Calculated properties

## Mo2WO6 in P42/mnm
r2SCAN results
calculated band gap Eg: 0.00 eV

## Mg2SrN2 in P-3m1
HSE06 results
calculated band gap Eg: 2.91 eV

## Mg2Te3O8 in C2/c
HSE06 results
calculated band gap Eg: 4.77 eV

## MgP2 in Pna21
DD-r2SCANH results
calculated band gap Eg: 2.29 eV